Calculated properties

α-cristobalite SiO<sub>2</sub>(101) surface with 4.9 single silanol groups per nm², band of the symmetric Si-C stretch of CH3 bonded to Si (mixed with the Si-N stretch of N bonded to two C and Si; one mode per cell) at the reacting site after the step O-H* + SiMe2(NMe2)2 → O-SiMe2(NMe2)* + HNMe2, lateral cell size 1.6 nm² by DFT-PBEsol (remark: not checked against measurements; the product may have lower forms; less sure, as it couples to atoms that were held; rough, from few k-points) -> infrared band strength per cell, summed over the two in-plane axes 36 km/mol